DFT results

Calculations on Hf3SSe3Te2 in Cm with LDA (remark: doubtful: it includes the strain energy of another functional's geometry) yield a formation energy of -1.25 eV/atom. Calculations on InFeRh4Al2 in P4/mmm with MACE-MPA-0 (machine-learned potential) (remark: not the ground state) yield a formation energy of -0.63 eV/atom. With OFR2, we obtain for Hf2Ir3CuSi4 in P-4m2 a formation energy of -0.72 eV/atom. Calculations on Sc2BiS in R-3m with optB88-vdW yield a formation energy of -1.39 eV/atom. With MACE-MPA-0 (machine-learned potential), we obtain for Mg3GeO in Pm-3m a formation energy of -1.12 eV/atom. Calculations on Sr2LiAgIn4Pb2 in Amm2 with r2SCAN+SOC yield a formation energy of -0.43 eV/atom. Calculations on Hf2IrSi2 in C2/m with PBEsol yield a formation energy of -0.98 eV/atom. With PET-OMat-S (machine-learned potential), we obtain for Zr2Nb2C3 in C2/m a formation energy of -0.76 eV/atom. Calculations on Hf2FeIr2NiAl2 in P-4m2 with PBEsol yield a formation energy of -0.76 eV/atom. With AM05, we obtain for Au2In2C3 in R3m a formation energy of 1.43 eV/atom. Calculations on Cu4FeSi2S7 in C2 with PBEsol (remark: not the ground state) yield a formation energy of -0.48 eV/atom. Calculations on SrNiBr6 in R-3 with PBEsol yield a formation energy of -1.00 eV/atom. Calculations on CuAl2PSe2 in I-4m2 with RPA@r2SCAN yield a formation energy of -0.83 eV/atom. Calculations on BaPtBiO6 in P-31m with SevenNet-l3i5 (machine-learned potential) yield a formation energy of -1.18 eV/atom. Calculations on Bi12ZrO20 sillenite with r2SCAN yield a formation energy of -1.52 eV/atom. Calculations on AgGe2As3 in Cc with PET-OMat-S (machine-learned potential) yield a formation energy of 0.03 eV/atom. With PET-OMat-S (machine-learned potential), we obtain for ReNi7 in P-6m2 a formation energy of 0.03 eV/atom. With optB86b-vdW, we obtain for Ru7PtNi2 in P3m1 (remark: doubtful: it includes the strain energy of another functional's geometry) a formation energy of 0.07 eV/atom. Calculations on Ga4N2PSb in Cm with rev-vdW-DF2 yield a formation energy of 0.13 eV/atom. With RPA@PBEsol, we obtain for CrCo5 in P4/mmm (remark: doubtful: it includes the strain energy of another functional's geometry) a formation energy of 0.10 eV/atom. With PET-MAD-S 1.6 (machine-learned potential), we obtain for Zn2Si2AsP2Sb in P1 a formation energy of -0.24 eV/atom. Calculations on Ir5Ga3 in Cmmm with MS0 (remark: doubtful: it includes the strain energy of another functional's geometry) yield a formation energy of -0.19 eV/atom. Calculations on MgPb2SnTe4 in P2/m with MS-B86bl (remark: doubtful: it includes the strain energy of another functional's geometry) yield a formation energy of -0.45 eV/atom. With LDA, we obtain for Rb2SeCl4Br2 in I4/mmm (remark: doubtful: it includes the strain energy of another functional's geometry) a formation energy of -1.40 eV/atom. Calculations on TaRhNi4 in F-43m with PET-OMat-S (machine-learned potential) yield a formation energy of -0.29 eV/atom. Calculations on Na2LiCu3Si6 in R32 with r2SCAN yield a formation energy of 0.23 eV/atom. Calculations on Ta2Mo4C3 in Cm with r2SCAN yield a formation energy of -0.33 eV/atom. Calculations on LiO8 in Cm with PBEsol yield a formation energy of -0.38 eV/atom. With r2SCAN, we obtain for Ti3MoCu2 in P-3m1 a formation energy of -0.08 eV/atom. Calculations on Bi2AsSe2 in C2/m with r2SCAN+D3(BJ) yield a formation energy of -0.28 eV/atom. With rVV10, we obtain for PdSe2Br6 in P-1 a formation energy of -0.45 eV/atom. With rVV10, we obtain for C4H6N6S3 in C2/c a formation energy of 0.01 eV/atom.